delta′-niobium mononitride (initial symmetry P63/mmc, configuration 2) was studied in SevenNet-l3i5 (machine-learned potential), where its E_form equals -1.07 eV/atom. When NbN (phase not stated) is measured, the formation enthalpy is -59 kcal/mol (298 K).
B2AlAsSb2 (P3m1) was studied in LDA, where its E_form equals 0.14 eV/atom.
Within SevenNet-l3i5 (machine-learned potential), Ag3SbO3 (I-43m) is found to have an E_form of -0.44 eV/atom.
PbYPS (P4/mmm) was studied in RPBE, where its E_form equals -1.06 eV/atom.
Sn2Mg2SiO8 (C2/m) was studied in TPSS (remark: doubtful: it includes the strain energy of another functional's geometry), where its E_form equals -2.15 eV/atom.
LiTl2NiF6 (Fm-3m) was studied in PBE+U, where its E_form equals -2.30 eV/atom.
Li2MnSnS4 (lithium manganese tin sulfide) (I-42m) was studied in PBE (remark: doubtful: it includes the strain energy of another functional's geometry), where its E_form equals -0.84 eV/atom.
AlIn2P2Sb (P3m1) was studied in PET-OMat-S (machine-learned potential), where its E_form equals -0.21 eV/atom.
NiMgPCl (I-4m2) was studied in WC (remark: doubtful: it includes the strain energy of another functional's geometry), where its E_form equals -0.46 eV/atom.
Within PET-OMat-S (machine-learned potential), MoNi2 intermetallic (I4/mmm) is found to have an E_form of 0.00 eV/atom.
Within PBEsol+D3(BJ), orthorhombic SrSnO3 (Pnma) is found to have an E_form of -2.50 eV/atom.
Within PBE, ordered TiNiGe0.5Si0.5 (Pmn2_1) is found to have an E_form of -0.76 eV/atom.
1T-SnSSe was studied in LDA, where its E_form equals -0.40 eV/atom.
Within PET-OMAD-S (machine-learned potential), ordered In0.5Ga0.5P0.25Sb0.75 (P3m1) is found to have an E_form of -0.11 eV/atom.
Within r²SCAN, ordered Sn0.5Si0.5C (P6_3mc) (remark: doubtful: it includes the strain energy of another functional's geometry) is found to have an E_form of 0.34 eV/atom.
cadmium metasilicate (CdSiO3) (C2/m) was studied in PBEsol, where its E_form equals -1.94 eV/atom. When CdSiO3 (phase not stated) is measured, the formation enthalpy is -1189 kJ/mol, or -2.465 eV/atom (298 K).
Ag3Ca3AsP2 (P-6) was studied in WC (remark: doubtful: it includes the strain energy of another functional's geometry), where its E_form equals -0.81 eV/atom.
Within PBE+U, Sr3Mn2O6 (strontium manganese oxide) (R-3c) is found to have an E_form of -2.69 eV/atom.
Within PBEsol, PtCoB2 (Pmn21) is found to have an E_form of -0.22 eV/atom.
Within PBE, Ir4GeSi (R-3m) is found to have an E_form of -0.15 eV/atom.
Within LDA, hexagonal molybdenum phosphide is found to have an E_form of -0.78 eV/atom.
Al3Sn (I4/mmm) was studied in AM05 (remark: doubtful: it includes the strain energy of another functional's geometry), where its E_form equals 0.14 eV/atom.
ZnPbSSe (P3m1) was studied in LDA, where its E_form equals -0.48 eV/atom.
Within PET-OMat-S (machine-learned potential), Ni3CoGe2Si2 (Pm) is found to have an E_form of -0.38 eV/atom.
TaWMoN3 (Amm2) was studied in PBEsol, where its E_form equals -0.74 eV/atom.
Within r²SCAN, PtPdSi2 (platinum palladium silicide) (Cc) (remark: doubtful: it includes the strain energy of another functional's geometry) is found to have an E_form of -0.59 eV/atom.
Within SevenNet-0 (machine-learned potential), delta-TaN (Fm-3m) is found to have an E_form of -0.90 eV/atom. Measurements on TaN (phase not stated) find a formation enthalpy of -58.2 kcal/mol (298 K).
Within PET-OMAD-S (machine-learned potential), B6Sb (R-3m) is found to have an E_form of 0.01 eV/atom.
Within rSCAN, InBP2 (R3m) (remark: doubtful: it includes the strain energy of another functional's geometry) is found to have an E_form of 0.07 eV/atom.
Within PBE, HgCd2S2Se (P3m1) is found to have an E_form of -0.47 eV/atom.
Ta3PtSi4 (tantalum platinum silicide) (Pm) was studied in MACE-MPA-0 (machine-learned potential) (remark: doubtful: it relaxed to a cell whose proportions differ from the given one's by over 8%), where its E_form equals -0.34 eV/atom.
YGaO3 (yttrium gallium oxide) (P3m1) was studied in MACE-MPA-0+D3(BJ) (machine-learned potential), where its E_form equals -2.75 eV/atom.